DFT results

When the band of the symmetric Si-C stretch of CH3 bonded to Si (mixed with the symmetric Si-O stretch of O bonded to two Si; one mode per cell) at the reacting site before the step O-SiMe3* + MgCp2 → O-Mg(C5H5)* + Si(C5H5)Me3 (earlier: SiMe3(NMe2) binds at O-H and loses NMe2 as HNMe2) on OH-terminated α-cristobalite SiO2(101) with 4.9 single Si-OH groups per nm² (1.6 nm² supercell) is calculated with rev-vdW-DF2, the mean bond length ⟨r⟩ of the stretching bonds is 1.871 Å.